Calculated properties

According to rev-vdW-DF2 on r²SCAN+rVV10 geometries, single Cd atom on freestanding monolayer 1H-WS2 with an O_S substitutional defect in the upper face (remark: the same calculation in r2SCAN+rVV10 missed its lab check) has a binding energy (at its deepest site, against the free atom, positive if bound) of 0.27 eV, an energy relative to the free atom (at the transition state for passing through) of 8.40 eV, an energy relative to an adatom on the pristine sheet (at its deepest site) of -0.11 eV and an energy relative to an adatom on the pristine sheet (at the transition state for passing through) of 8.56 eV.
At the HSE06 ΔSCF on r²SCAN geometries level, a hydroxyl's O at interstitial H (charge -1; with two electrons trapped on metals) in amorphous In-Ga-Zn-O (In:Ga:Zn = 3:1:1) (remark: a learned potential made the glass; most sites may ionize in a larger cell; some sites aren't minima in HSE06; most sites include a lasting rearrangement of the glass; most sites are probably less stable than at charge +1) shows a scatter (1σ) of the core-level O 1s binding-energy shift (over 33 sites) of 0.51 eV.